Computed values

- rhombohedral Ba3Mo2O9 (R-3c): HSE06 computed Eg 4.22 eV
- trigonal FeI6Zr (P-31c), (0001)-oriented surface: r2SCAN+rVV10 valence band maximum below the vacuum level 5.58 eV
- monoclinic BGa7N8 (Cm), Fe(Ga): the study of a defect (r2SCAN, against HSE06's band edges) defect formation energy (DFE) with EF at the center of the band gap, under defect-favoring growth conditions 1.36 eV
- rhombohedral AlGeSe (R-3m): r2SCAN+rVV10 theoretical density 4.08 g/cm^3, formation energy ΔEcp relative to the most competing phases 12 meV per atom, atomization energy per atom 4.08 eV/atom